Formula; Symmetry; System; Method; Seebeck coefficient at 900 K and a carrier concentration of 1e+18 cm⁻³ [μV K⁻¹]; Seebeck coefficient at 900 K and a carrier concentration of 1e+19 cm⁻³ [μV K⁻¹]; Seebeck coefficient at 900 K and a carrier concentration of 1e+20 cm⁻³ [μV K⁻¹]; Seebeck coefficient at 900 K and a carrier concentration of 1e+21 cm⁻³ [μV K⁻¹]
monoclinic Zn(N3)2; C2; p-type carriers; HSE06 + spin-orbit coupling; 785; 587; 390; 205